α-cristobalite SiO2(101) with a single-silanol surface concentration of 4.9 × 10¹⁴ cm⁻², reaction O-SiH(NMe2)(OH)* + H2O → O-SiH(OH)2* + HNMe2 (co-reactant's ligand exchange; following O-H* + SiH(NMe2)3 → O-SiH(NMe2)2* + HNMe2 and then O-SiH(NMe2)2* + H2O → O-SiH(NMe2)(OH)* + HNMe2; the grafted Si is bonded to one O of the surface), 1.63 nm² cell; transition-state theory on rev-vdW-DF2//r2SCAN+rVV10 (remark: r2SCAN+rVV10 missed its lab check on barriers; a higher saddle may lie on the way; the products lie above the transition state); log10 of the rate constant of crossing the barrier in s⁻¹ (from the adsorbed state, 300 °C) 5.3; log10 of the rate constant of crossing the barrier in s⁻¹ (from the adsorbed state, 400 °C) 6.3